Within r2SCAN+rVV10 and r2SCAN, Cu3NbTe3S (R3m) is found to have an elastic tensor component C11 of 85.6 GPa, an elastic tensor component C12 of 27.9 GPa, an elastic tensor component C13 of 20.8 GPa, an elastic tensor component C33 of 62.7 GPa, an elastic tensor component C44 of 24.9 GPa and an elastic tensor component C14 of 2.1 GPa.
Within r2SCAN+rVV10 and r2SCAN, PdSeS (P212121) is found to have an elastic tensor component C11 of 168 GPa, an elastic tensor component C12 of 28.8 GPa, an elastic tensor component C13 of 31.0 GPa, an elastic tensor component C22 of 210 GPa, an elastic tensor component C23 of 23.6 GPa and an elastic tensor component C33 of 34.5 GPa.
Within r2SCAN+U+rVV10 and HSE06, NH4V(NH3)O(PO4) (P21) is found to have an elastic tensor component C11 of 66.8 GPa, an elastic tensor component C12 of 37.0 GPa, an elastic tensor component C13 of 37.7 GPa, an elastic tensor component C22 of 90.0 GPa, an elastic tensor component C23 of 30.4 GPa and an elastic tensor component C33 of 61.9 GPa.
MgSnP2 (I-42d) was studied in r²SCAN, where its elastic tensor component C11 equals 88.8 GPa, its elastic tensor component C12 equals 48.7 GPa, its elastic tensor component C13 equals 51.4 GPa, its elastic tensor component C33 equals 85.5 GPa, its elastic tensor component C44 equals 41.5 GPa and its elastic tensor component C66 equals 37.7 GPa.
Within r2SCAN+rVV10 and r2SCAN, Bi2ZnCaBa (Cmc2_1) is found to have an elastic tensor component C11 of 80.9 GPa, an elastic tensor component C12 of 32.8 GPa, an elastic tensor component C13 of 19.6 GPa, an elastic tensor component C22 of 68.3 GPa, an elastic tensor component C23 of 15.2 GPa and an elastic tensor component C33 of 57.2 GPa.
nowackiite (Zn3Cu6As4S12) was studied in r²SCAN, where its elastic tensor component C11 equals 118 GPa, its elastic tensor component C12 equals 49.2 GPa, its elastic tensor component C13 equals 40.8 GPa, its elastic tensor component C33 equals 127 GPa, its elastic tensor component C44 equals 28.2 GPa and its elastic tensor component C14 equals -7.8 GPa.
Within r²SCAN, HfLaO2N (I2_12_12_1) is found to have an elastic tensor component C44 of 89.8 GPa, an elastic tensor component C55 of 96.6 GPa and an elastic tensor component C66 of 86.7 GPa.
Within r²SCAN, wülfingite (ZnO2H2) is found to have an elastic tensor component C44 of 20.1 GPa, an elastic tensor component C55 of 25.4 GPa and an elastic tensor component C66 of 16.9 GPa.
Within r2SCAN+rVV10 and r2SCAN, SnSr3Se4 (Pmm2) is found to have an elastic tensor component C11 of 84.1 GPa, an elastic tensor component C12 of 14.2 GPa, an elastic tensor component C13 of 38.9 GPa, an elastic tensor component C22 of 112 GPa, an elastic tensor component C23 of 12.9 GPa and an elastic tensor component C33 of 76.0 GPa.
Within r²SCAN, rhombohedral TiBaO3 (R3m) is found to have an elastic tensor component C11 of 261 GPa, an elastic tensor component C12 of 72.8 GPa, an elastic tensor component C13 of 33.4 GPa, an elastic tensor component C33 of 241 GPa, an elastic tensor component C44 of 40.6 GPa and an elastic tensor component C14 of -45.7 GPa.
SrB5O7F3 (Cmc2_1) was studied in r²SCAN, where its elastic tensor component C44 equals 13.5 GPa, its elastic tensor component C55 equals 97.1 GPa and its elastic tensor component C66 equals 12.8 GPa.
Within r²SCAN, langasite-type NbGa3Sr3Si2O14 is found to have an elastic tensor component C11 of 156 GPa, an elastic tensor component C12 of 66.8 GPa, an elastic tensor component C13 of 74.8 GPa, an elastic tensor component C33 of 199 GPa, an elastic tensor component C44 of 54.0 GPa and an elastic tensor component C14 of -3.4 GPa.